Within r²SCAN, substitutional phosphorus on the hafnium site in baddeleyite-type HfO₂ (spin-polarized, total moment 0 μB at charge state +1 and 1 μB at charge state 0, not the lowest-energy structure but a metastable one at charge state +1) (remark: one charge is never the lowest (negative U); one vibration describes it poorly; from an extrapolated curve; such values missed their lab check) is found to have a Huang–Rhys factor in charge state 0, starting from the geometry of charge state +1 of 98.

Within r²SCAN, B on Si's site next to interstitial H in β-Si3N4 (P63/m) (net spin 0 μB at charge 0 and 1 μB at charge -1, in a metastable form at charge -1) (remark: it has rearranged away from the named sites; one charge is never the lowest (negative U); one vibration describes it poorly; from an extrapolated curve; such values missed their lab check) is found to have a Huang–Rhys factor in charge state -1, starting from the geometry of charge state 0 of 9.8.